Computed values

| Formula | Symmetry | Case | Functional | Remark | Result |
|---|---|---|---|---|---|
| α-cristobalite SiO2(101) with 4.9 single silanols per nm² | - | band of the bend of CH bonded to two C and Ir (mixed with the rock of CH2 bonded to two C; the 8th highest in wavenumber of 8 such; one mode per cell) at the reacting site after the step O-H* + Ir(EtCp)(cod) → O-Ir(cod)* + EtCpH (cod = 1,5-cyclooctadiene), 1.6 nm² cell | r²SCAN+rVV10 | such values missed their lab check in r2SCAN+rVV10; the product may have lower forms | vibrational frequency in the harmonic approximation 837 cm^-1 |
| bare Mo(110) | - | band of the up-and-down vibration of H bonded to three Mo (mixed with the in-plane vibration of H bonded to three Mo; one mode per cell) at the reacting site after the step N2H4 → NHNH2* + H* (N2H4 dissociates at a bond to H), 1.1 nm² cell | rev-vdW-DF2 | such values missed their lab check in r2SCAN+rVV10; the product may have lower forms | vibrational frequency in the harmonic approximation 1148 cm^-1 |
| bare Ir(111) | - | band of the umbrella of CH3 bonded to Si (3 modes per cell) at the reacting site before the step SiMe3* → SiMe2* + Me* (earlier: SiMe3(NMe2) dissociates at its bond to NMe2), 1.0 nm² cell | GGA-PBEsol | such values missed their lab check in r2SCAN+rVV10 | harmonic band position averaged over modes with intensities as weights 1187 cm^-1 |
| otherwise H-covered Si(110) | - | band of the Si-N stretch of NH2 bonded to Si (one mode per cell) at the reacting site after the step NH3(g) → NH2* + H* (at two bonded surface atoms (bare Si and bare Si)), 1.3 nm² cell | GGA-PBEsol | the product may have lower forms | vibrational frequency in the harmonic approximation 807 cm^-1 |
| hydroxylated α-Al2O3(0001) surface with 15.3 bridging OH groups per nm² | - | band of the Al-O stretch of OH bonded to two Al (one mode per cell) at the reacting site after the step O-H* + RuCp2 → O-Ru(C5H5)* + CpH, cell covering 1.4 square nanometres | GGA-PBEsol | such values missed their lab check in r2SCAN+rVV10; the product may have lower forms; less sure, as it couples to atoms that were held | vibrational frequency in the harmonic approximation 612 cm^-1 |
| amorphous InGaZnO4 with 6.9 OH per nm² | - | band of the symmetric Al-C stretch of CH3 bonded to Al (mixed with the rock of CH3 bonded to Al; one mode per cell) at the reacting site before the step O-H* + O-AlMe2* → (O)2AlMe* + CH4 (earlier: AlMe3 monomer binds at O-H and loses Me as CH4), 1.2 nm² cell | GGA-PBEsol | such values missed their lab check in r2SCAN+rVV10; one small patch, and a learned potential made the glass | vibrational frequency in the harmonic approximation 572 cm^-1 |
| bare Ru(0001) surface | - | band of the symmetric Pt-C stretch of CH3 bonded to Pt (one mode per cell) at the reacting site after the step Pt(MeCp)Me3 → C9H15Pt* + H* (Pt(MeCp)Me3 dissociates at a C-H bond of the ring's methyl), cell covering 1.0 square nanometres | GGA-PBEsol | such values missed their lab check in r2SCAN+rVV10; the product may have lower forms | vibrational frequency in the harmonic approximation 571 cm^-1 |
| AlAs | - | arsenic-site oxygen, charge -1, Cs symmetry, local vibrational mode: the 4th highest of 8, in a phonon gap | r²SCAN | its lab check passed, but had no case like this | vibrational frequency in the harmonic approximation 270 cm^-1; harmonic wavenumber after ¹⁶O → ¹⁸O isotopic substitution of the defect's oxygen 267 cm^-1 |
| HfO2 | Pca21 | pair made of hafnium-site zirconium and a hydrogen interstitial, charge +1, C1 symmetry, local vibrational mode: the highest of 3, mainly a stretch of O-H | PBEsol at r²SCAN's lattice | - | vibrational frequency in the harmonic approximation 3353 cm^-1 |